gas-phase reaction Al(CH3CH(CH2)CH3)2Cl → Al(CH3CH(CH2)CH3)(CH3CHCH2)Cl + CH3
functional: CCSD(T)//PBE0-D3(BJ)
remark: not checked against measurements
molar enthalpy of reaction at 298 K: 325.6 kJ/mol

acid hydrolysis of the Si–N bond in the silicon nitride cluster model Si(NH2)F2-NH2 by H3O⁺ in aqueous solution, 3 additional explicit water molecules, 1 M etchant, associative mechanism
functional: r²SCAN-D4/SMD//B3LYP-D4
remark: this method missed its lab check
G_rel of the reactant complex (RC) at 25 °C, with the infinitely separated reactants set to zero: 25.6 kJ/mol
Gibbs free energy at 25 °C of adduct intermediate Int1 referenced to the infinitely separated reactants: -21.7 kJ/mol
ΔG(separated reactants → TS2) at 25 °C (H transfer): -27.1 kJ/mol
free energy of intermediate 2 (an adduct) with respect to the isolated reactants at 25 °C: -33.4 kJ/mol
relative Gibbs energy of intermediate 3 (adduct, 25 °C, separated reactants = 0): -34.4 kJ/mol
ΔG for forming the fourth intermediate, an adduct, from the isolated reactants at 25 °C: -74.9 kJ/mol

gaseous Sn(NCO)4, name: tetrakis(isocyanato)tin
functional: ωB97M-V//ωB97X-D3(BJ)
r.m.s. radius of the attached electron's orbital in the geometry-optimised anion: 2.2 Å

gas-phase reaction GaH2(NiPr2) → GaH + HNiPr2
functional: transition-state theory on ωB97M-V//PBE0-D3(BJ)
remark: not checked against measurements
log10 k_uni (s⁻¹) in the high-pressure limit at 200 °C: -14.0
log10 k_uni (s⁻¹) in the high-pressure limit at 300 °C: -9.2
log10 k_uni (s⁻¹) in the high-pressure limit at 400 °C: -5.8

P + S system (two neutral atoms in free space), lowest state found, impact parameter b = 0, vs. Ecm
functional: scalar-relativistic ωB97M-V
remark: not checked against measurements
apsis of the collision at 1 eV: 1.484 Å
apsis of the collision at 3 eV: 1.439 Å
apsis of the collision at 10 eV: 1.330 Å
apsis of the collision at 30 eV: 1.163 Å
apsis of the collision at 100 eV: 0.901 Å
apsis of the collision at 300 eV: 0.638 Å

interfacial P at coincident Ru(0001)/TaN(0001) (WC type, Ta-terminated), area per solute 1.01 nm², supercell with 16:13 surface cells, rotation angle 13.9°, in-plane strains in TaN of 2.2% and 2.2%
functional: GGA-PBEsol
remark: the same calculation in r2SCAN missed its lab check; an idealized interface, with no sites tried inside the TaN; the conductor would break within itself first
change in ideal work of separation per segregant atom, Rice-Wang thermodynamic model, segregant on the Ru fracture surface (negative if embrittling): -0.99 eV

m-phase HfO2 (P21/c) with a titanium content of 6.25% of all cations, zero external stress, random alloy modelled by one Hf30Ti2O64 SQS
functional: r²SCAN+rVV10
tr(ε^S)/3 (static, relative): 18.5
lowest principal static κ at fixed strain: 14.8
intermediate principal component of the static permittivity tensor (clamped): 19.3
maximum principal value of the clamped static dielectric tensor (constant strain): 21.4

Be + Xe system (two neutral atoms in free space), lowest-energy state found, separate α and β spatial orbitals
functional: scalar-relativistic r²SCAN
2M_S at R = 0.4 Å: 2
2M_S at R = 0.45 Å: 2
2M_S at R = 0.5 Å: 0.00
2M_S at R = 0.6 Å: 2
2M_S at R = 0.7 Å: 2
2M_S at R = 0.8 Å: 2

Cu2O(100) with 5.6 bridging OH/nm² (model of native copper oxide), reaction OH* + Hacac → acac* + H2O (Hacac = acetylacetone (enol)), 1.43 nm² surface unit cell
functional: HSE06-D3(BJ)//r²SCAN+rVV10
remark: not checked against measurements
E(adsorbed products) − E(separated reactants): -0.20 eV
overall energy change of reaction from isolated reactants to isolated products: -0.27 eV
ΔE_des (gaseous product): -0.07 eV

elementary step CH3NCCH2* + O* → CH2CNCH2* + OH* on Cu(111)
functional: harmonic transition-state theory on RPBE//rev-vdW-DF2
log10 of the site-normalized forward rate constant in s⁻¹ at unit coverages, 200 °C: 6.5
log10 of the site-normalized forward rate constant in s⁻¹ at unit coverages, 300 °C: 7.6
log10 of the site-normalized forward rate constant in s⁻¹ at unit coverages, 400 °C: 8.3
log10 of the reverse rate constant in s⁻¹ at 300 °C, per site at unit coverages: 4.9

initially bare β-Si3N4(10-10), after replacing 3.0 N per nm² by 3 Cl each, 1.32 nm² cell
functional: r²SCAN+rVV10
remark: a rebuilt layer, which a real surface needn't reach; this coverage is unstable against its neighbours, or a lower structure was missed
average Bader charge before modification on lifted surface Si bonded to 1 added Cl: 3.16 e
mean Bader charge on the modified surface, lifted Si bonded to 1 added Cl: 3.14 e
average length on the unmodified surface of the back bonds to N that stay intact, for surface Si later lifted and bonded to 1 added Cl: 1.672 Å
average length of the intact Si–N back bonds after surface modification (lifted surface Si bonded to 1 added Cl): 1.751 Å

wurtzite GaN [P63mc, No. 186], Mn–vacancy complex (Mn_Ga–Va_Ga), total magnetization (μB): 1 for q = +2, 2 for q = +1
functional: r²SCAN + one-dimensional multiphonon theory with HSE06 coupling
remark: the spin is unsure; may be a broken-symmetry spin state; such values missed their lab check badly, and real capture can be far faster
hole trapping cross-section at room temperature, direct multiphonon mechanism, trap charge +1 before capture: 1.1e-19 cm²